| compound | system | functional | remark | ¹⁷O quadrupolar coupling constant C_Q [MHz] |
|---|---|---|---|---|
| InGaZnO$_{4}$ in the amorphous phase | O atom (bonded to 1 In and 2 Ga; 3.00 Å from the defect) at an O vacancy holding one H (charge +1; as H on metal; the missing O was bonded to 2 In and 1 Ga; nearest metals Ga at 1.9 Å, In at 2.1 Å, In at 2.7 Å, In at 3.5 Å and In at 3.6 Å) | LAK on r2SCAN geometries | such values missed their lab check; a learned potential made the glass | 4.29 |